1. aqueous Si(OSiH3)2F-OSiH3 + H3PO4 reaction (Si–O cleavage, SiO2 cluster model), 3 further explicit waters, etchant at 1 mol/L, associative path: LC-ωPBE-D3(BJ)/SMD//B3LYP-D4 (remark: this method missed its lab check; the change with temperature is unreliable) log10 of the Eyring rate constant per bond (s⁻¹) at 80 °C and 1 M etchant 2.6, log10 of the Eyring rate constant per bond (s⁻¹) at 160 °C and 1 M etchant 2.4
2. the aqueous oxidation of the Ge-Ge bond of Ge(SiH3)2(OH)-GeH3 (a cluster model of SiGe) by HO2⁻, 3 further explicit waters, etchant at 1 mol/L, one-step oxidation: ωB97M-V/C-PCM//B3LYP-D4 (remark: this method missed its lab check; the change with temperature is unreliable; ωB97M-V's barriers for Ge and SiGe are far above those from measured etch rates) log10 of the Eyring rate constant per bond (s⁻¹) at 80 °C and 1 M etchant 1.4